Simulation summary

DFT (r2SCAN) predicts that tetragonal Al7PdCa2 in P-4m2, #115 has a CIELAB lightness L* of 82, an a* of 0.00, a CIE b* of -2 and a C* of 2. DFT (r2SCAN) gives orthorhombic GaAuBa3 in Fmmm, #69 a DOS at the Fermi level of 0.84 per eV per atom. r2SCAN+U predicts that ZnMn2GaO6 in P1 has an occupation n_3d per Zn atom of 9.9, a mean energy of the filled zinc 3d states measured from the valence band edge of -5.31 eV, an occupation n_3d per Mn atom of 4.8, a mean energy of the filled manganese 3d states measured from the valence band edge of -4.52 eV, an occupation n_4s per Ga atom of 0.5 and a mean energy of the filled gallium 4s states measured from the valence band edge of -6.76 eV. DFT (r2SCAN) gives orthorhombic MgCu2O4 in Imma, #74 a nearest-neighbour Cu–O distance of 1.87 angstrom and a nearest-neighbour Mg–O distance of 2.01 angstrom.